Calculated properties

r2SCAN meta-GGA run on ErGa4V2 (space group I4/mmm, no. 139) finished: non-4f contribution to the total magnetic moment = 0.00 μB per formula unit
r2SCAN+rVV10 run on Cs2AgSb (space group Cmcm) finished: principal component of the electric field gradient at the cesium site = -5.09 ×10²¹ V/m², EFG asymmetry parameter η at the Cs site = 0.15, magnitude of C_Q(Cs) = 0.422 MHz, highest NQR transition frequency for Cs = 0.090 MHz, principal component of the electric field gradient at the silver site = -19.6 ×10²¹ V/m², EFG asymmetry parameter η at the Ag site = 0.03
r2SCAN meta-GGA run on As2Cs2O9U (space group Pmmn, no. 59) finished: hole effective mass along b = 8.2 mₑ, m_h* along a = 17 mₑ, hole effective mass along c = 20 mₑ
r2SCAN+U run on Cr3O8 (space group Pnnm, no. 58) finished: shear modulus G = 29.9 GPa, E = 69.5 GPa, Poisson ratio = 0.16, theoretical density = 3.08 g/cc, K = 24.7 GPa, universal anisotropy index A^U = 3.8
r2SCAN meta-GGA run on Ga3NbZr4 (space group I4/mcm, no. 140) finished: largest sphere-integrated spin magnetic moment = 0.33 Bohr magnetons
r2SCAN+U+rVV10 run on Rb2MnBr6 (space group Fm-3m) finished: magnetization M = 0.0 μ_B/atom
r2SCAN meta-GGA run on GaGe4Pd3Sr2 (space group P-4m2, no. 115) finished: average Sr Bader charge = 1.40 e, average Pd Bader charge = -0.75 e, average Ga Bader charge = 0.13 e, average Ge Bader charge = -0.17 e
r2SCAN+U run on O8P2TiY (space group C2, no. 5) finished: compression modulus = 76 GPa
r2SCAN+rVV10 run on SbNH3F6 (space group C2/c) finished: average Sb Bader charge = 3.42 e, average N Bader charge = -0.78 e, average H Bader charge = 0.56 e, average F Bader charge = -0.72 e
r2SCAN meta-GGA run on BaBi2F8 (space group C2/m) finished: average Ba Bader charge = 1.76 e, average Bi Bader charge = 2.28 e, average F Bader charge = -0.79 e
r2SCAN meta-GGA run on AgLa3Pt (space group C2/m, no. 12) finished: mean atoms-in-molecules (AIM) basin volume for La = 28.5 Å³, mean atoms-in-molecules (AIM) basin volume for Pt = 32.6 Å³, mean atoms-in-molecules (AIM) basin volume for Ag = 30.7 Å³
r2SCAN+U run on Ba3MoO9Pu2 (space group Pc, no. 7) finished: magnetization M = 0.4 μ_B/atom
r2SCAN meta-GGA run on CuMgPdZn (space group F-43m, no. 216) finished: d_NN(Mg–Cu) = 2.64 Å, d_NN(Mg–Pd) = 2.64 Å, d_NN(Pd–Zn) = 2.64 Å
r2SCAN meta-GGA run on RhRu2V (space group P4/mmm, no. 123) (remark: metallic, and in good metals electrons carry most of the heat) finished: bulk modulus divided by modulus of rigidity = 1.92, longitudinal sound velocity = 6.73 km s⁻¹, transverse sound velocity = 3.73 km s⁻¹, average sound velocity = 4.16 km s⁻¹, Debye temp. = 521 K, minimum lattice thermal conductivity κ_min = 1.4 W/m·K
r2SCAN+SOC run on Bi2OS2 (space group Ibam, no. 72) finished: valence-band spin splitting = 0.00 meV, linear-in-k valence-band spin-splitting parameter = 0.00 eV Å, SOC-induced conduction-band spin splitting = 0.00 meV, spin-splitting coefficient α_CB = 0.00 eV Å
r2SCAN meta-GGA run on Y6Ni2Cu (space group Immm) finished: perceptual lightness L* = 79, a* value = 0.00, b* (CIELAB color) = 3, chroma C* = 3